Computed values

compound	space group	functional	formation energy [eV per atom]
I1 K3 Na2 Se4	R-3m, #166	r2SCAN+rVV10	-1.2